| Formula | Symmetry | Method | Remark | Result |
|---|---|---|---|---|
| Fe2PtPdNi4 | P4/mmm | DFT-PBEsol | without LO-TO splitting | highest optical phonon frequency at Γ 257 1/cm |
| Ga$_2$In$_2$PSb$_3$ | R-3m, rhombohedral | optPBE-vdW | doubtful | D(E) averaged from about 0.2 eV below to about 0.2 eV above E$_F$ 0.564 states/eV per atom |